When Sc on Si's site next to interstitial H in 4H-SiC (P63mc) (on the quasi-cubic site of Si, net spin 1 μB at charge -1 and 0 μB at charge -2, in a metastable form at charge -1) is calculated with DD-r²SCAN (remark: one charge is never the lowest (negative U); such values missed their lab check), the vertical emission energy if radiative (electron capture at charge -1) is 1.34 eV, the vertical photoionization energy (electron release from charge -2) is 2.50 eV, the vertical emission energy if radiative (hole capture at charge -2) is 1.00 eV and the vertical photoionization energy (hole release from charge -1) is 2.16 eV.